r2SCAN run on tetragonal Hf2Si2Ta (space group P4/mbm, tetragonal) finished: mean Bader basin volume (Hf) = 14.1 Å³, mean Bader basin volume (Ta) = 19.0 Å³, mean Bader basin volume (Si) = 19.1 Å³
r2SCAN run on rhombohedral GaPd2Sc4Zn (space group R-3m, rhombohedral) finished: field gradient Vzz (Pd) = -0.13 ×10²¹ V/m², field gradient's asymmetry (Pd) = 0.00, quadrupole coupling size (Pd) = 2.14 MHz, highest NQR line (Pd) = 0.642 MHz, field gradient Vzz (Zn) = -0.28 ×10²¹ V/m², field gradient's asymmetry (Zn) = 0.00
r2SCAN+U+rVV10 run on rhombohedral Cl9Cs2KMn3 (space group R3m, rhombohedral) finished: field gradient Vzz (K) = 0.29 ×10²¹ V/m², field gradient's asymmetry (K) = 0.00, quadrupole coupling size (K) = 0.416 MHz, highest NQR line (K) = 0.208 MHz
r2SCAN run on tetragonal B4LaOs4 (space group P4_2/n, tetragonal) finished: permittivity at 633 nm (ε1) = 17, permittivity at 633 nm (ε2) = 17
r2SCAN+rVV10 run on Sr2Sb2S5 (space group P21/c), 121Sb Mössbauer spectrum finished: mean isomer shift against InSb = -4.06 mm/s
r2SCAN run on rhombohedral AcF6H3 (space group R3m, rhombohedral) finished: energy above hull = 68 meV/atom, cohesive energy = 4.37 eV/atom, density = 4.11 g/cm³, formation energy with spin-orbit coupling = -2.787 eV/atom
r2SCAN run on trigonal CInNbTa (space group P-3m1, trigonal) finished: nearest neighbours (Ta–C) = 2.18 Å, nearest neighbours (Nb–C) = 2.19 Å, nearest neighbours (Nb–In) = 3.03 Å
r2SCAN+rVV10 run on monoclinic PRbS4Sn (space group P2_1/m, monoclinic) finished: energy of formation = -0.75 eV per atom
r2SCAN run on tetragonal SeZr2 (space group P4/nmm, tetragonal) finished: states at the Fermi level per eV per atom of its element (Zr 4d) = 0.65, states at the Fermi level per eV per atom of its element (Se 4p) = 0.053
r2SCAN+rVV10 run on monoclinic Er2Te6Tl3Tm (space group C2/m, monoclinic) finished: energy of formation = -1.22 eV per atom
r2SCAN run on tetragonal GeHfRh4Zn2 (space group P4/mmm, tetragonal) finished: energy of formation = -0.75 eV per atom
r2SCAN+U run on monoclinic CoNd2O6Pt (space group P2_1/c, monoclinic) finished: net moment without 4f moments = 0.00 μB per formula unit
HSE06 run on tetragonal F11Pd2Y (space group I4/mcm, tetragonal) finished: calculated least direct gap = 3.41 eV, calculated band gap with spin-orbit coupling = 3.37 eV
r2SCAN run on monoclinic Ni2Pt (space group C2/m, monoclinic) finished: energy of formation = -0.07 eV per atom
r2SCAN+rVV10 run on La3SbN (space group P63/mmc) finished: net spin moment (with spin-orbit coupling) = 0.58 μB per formula unit
r2SCAN+U run on rhombohedral FeMo6Na9O24 (space group R-3, rhombohedral) finished: other spins edge below the valence band top = 0.23 eV, other spins edge above the conduction band bottom = 1.38 eV